HSE06-D3(BJ)//r2SCAN+rVV10 run on α-quartz SiO2(0001) with 9.7 F per nm², etch step (*O)2SiF2 + HF(g) + HF(g) → (*O)SiF3 + *OH + HF(g) (HF breaking the Si-O back bond, with a second HF as the proton's relay), 1.44 nm² cell (remark: one edge is a state of the slab's back) finished: calculated gap between the highest occupied and lowest unoccupied levels of the thin slab before reaction, including surface states = 7.75 eV, highest occupied orbital energy of the initial slab on the absolute vacuum scale = -10.33 eV, position of the slab's lowest empty level prior to reaction, with the vacuum level set to zero = -2.58 eV, calculated post-step slab gap (thin slab, incl. surface states, free of gaseous products) = 7.74 eV, highest occupied energy level of the slab relative to vacuum after the reaction step and removal of any gaseous product = -10.37 eV, E_LUMO − E_vac of the slab (after the step, any gaseous product desorbed) = -2.63 eV
HSE06-D3(BJ)//r2SCAN+rVV10 run on hydrogen-terminated silicon (110) with one Si-H bond per top-layer atom, etch step (*Si)(*SiH)2SiH + HCl(g) → (*Si)(*SiH)SiHCl + *SiH2 (HCl breaking the Si-Si chain bond), supercell cross-section 1.25 nm² (remark: its k-points omit Γ, so the gap may be too wide) finished: calculated gap between the highest occupied and lowest unoccupied levels of the thin slab before reaction, including surface states = 2.51 eV, highest occupied orbital energy of the initial slab on the absolute vacuum scale = -5.54 eV, position of the slab's lowest empty level prior to reaction, with the vacuum level set to zero = -3.03 eV, calculated thin-slab band gap including surface states at the transition state = 2.41 eV, calculated band gap of the thin slab with adsorbed products, including surface states = 2.49 eV